Calculated properties

At the DFT-PBEsol level, Co1 Ge1 Mg1 O4 (space group Imma, #74) (biaxially strained by +1% in the (010) plane, cell otherwise fixed) shows a magnetic moment per atom of 0.0 μB/atom.

At the MACE-MPA-0 (machine-learned potential) level, Cd1 Cu1 O3 Sc1 (space group P3m1, #156) shows a lowest optical phonon frequency at Γ (imaginary shown as negative) of 42.11 cm^-1.

According to DFT-PBE, Al1 Ga3 N8 Sc4 (space group Pm, #6) has a ΔE_f of -1.1 eV per atom.

At the PET-MAD-S 1.6+D3(BJ) (machine-learned potential) level, InGaAlP3 (space group P3m1) shows a G_Hill of 41.25 GPa, a Hill-averaged Young's modulus of 104.8 GPa, an elastic modulus C11 of 137.1 GPa, an elastic modulus C12 of 47.83 GPa, an elastic modulus C13 of 39.38 GPa and an elastic modulus C33 of 158.0 GPa.

At the DFT-PBEsol level, ordered Mg₀.₅Zn₀.₅O (space group R3̄m, #166) (uniaxial ε_[112̄0] = +3%, ε_⊥ = 0) shows a lowest optical phonon frequency at Γ (imaginary shown as negative) of 101.7 cm^-1, a ⟨ε_∞⟩ of 4.189 and a mean long-wavelength refractive index of 2.047.

At the GFN1-xTB (tight binding) level, ordered Ge₀.₆₂₅Si₀.₃₇₅ (space group P3m1, #156) (at a pressure of 2 GPa) shows a volume of 23 Å³/atom.

According to DFT (LDA), Hf1 O5 W1 (space group Pmn2₁, #31) ((010) plane strained biaxially by -0.5%) has a volume of 14 Å³/atom.

At the PET-OMAD-S (machine-learned potential) level, Ti6InPb (space group P-6m2) (-2% biaxial strain in the (11-20) plane) shows a volume of 18 Å³/atom.